First-principles data

Compound & Symmetry & Case & Theory & Remark & Energy of formation [eV] \\
\hline
monoclinic Tl3SCl & C2/m, no. 12 & Tl_{i}^× center, vs. pure elements, 30 atoms/cell & r²SCAN+SOC & doubtful: it includes the strain energy of another functional's geometry & 0.97 \\
tetragonal ScZr4Zn5 & P4/mmm, no. 123 & V_{Zn}^× center (site 3 of 3), vs. pure elements, 40 atoms/cell & r²SCAN & - & 1.91 \\
monoclinic ordered Sc0.625In0.375N & P2/m, no. 10 & V_{Sc}^× center (site 2 of 4), vs. pure elements, 32 atoms/cell & PET-MAD-S 1.6 (machine-learned potential) & - & 9.77 \\
tetragonal Ru2Co3Al5 & P4/mmm, no. 123 & Ru_{Co}^× center (14-fold site), vs. pure elements, 40 atoms/cell & r²SCAN & - & -0.49 \\
trigonal LaAuZnAs2 & P3m1, no. 156 & V_{Zn}^× center, vs. pure elements, 45 atoms/cell & r²SCAN & - & 0.78 \\
CuHg2GaSe4 & I-42m & neutral Cu vacancy, 32-atom cell, from the pure elements & LDA & doubtful: it includes the strain energy of another functional's geometry & 0.50 \\
tetragonal ScRh2Si & I4/mmm, no. 139 & V_{Sc}^× center, vs. pure elements, 32 atoms/cell & HSE06 & doubtful: it includes the strain energy of another functional's geometry & 3.23 \\
cubic Cu7P & Fm-3m, no. 225 & Cu_{P}^× center, P-rich limit, 32-atom supercell & HSE06 & doubtful: it includes the strain energy of another functional's geometry & -0.46 \\
Hf5NiSb3 & P63/mcm & neutral Ni vacancy, 36-atom cell, from the pure elements & HSE06 & doubtful: it includes the strain energy of another functional's geometry & 1.10 \\
triclinic As2SSe2 & P-1, no. 2 & Li_{i}^× center, vs. pure elements, 50 atoms/cell & r²SCAN+D3(BJ) & doubtful: it includes the strain energy of another functional's geometry & -1.39 \\
tetragonal NbVGe2Sb2 & P4mm, no. 99 & Sb_{V}^× center, vs. pure elements, 24 atoms/cell & PBEsol & - & 4.27 \\
tetragonal LaCo2B2 & I4/mmm, no. 139 & O_{i}^× center, vs. pure elements, 25 atoms/cell & PBEsol & - & -3.99 \\
orthorhombic ordered VTa0.5Nb0.5O4 & Cmm2, no. 35 & Nb_{V}^× center (site 2 of 2), vs. pure elements, 24 atoms/cell & PBEsol & - & 0.12 \\
monoclinic Sc4BBrCl4 & C2/m, no. 12 & V_{Sc}^× center (next to 2 B, 2 Br and 2 Cl), vs. pure elements, 30 atoms/cell & PET-OMAD-S (machine-learned potential) & - & 3.07 \\
monoclinic In2GaP2As & Pm, no. 6 & V_{In}^× center (site 1 of 4), vs. pure elements, 24 atoms/cell & r²SCAN & doubtful & 4.32 \\
tetragonal Ca2Ga2Al5 & P4/mmm, no. 123 & V_{Al}^× center (12-fold site), vs. pure elements, 36 atoms/cell & PET-MAD-S 1.6 (machine-learned potential) & - & 0.39 \\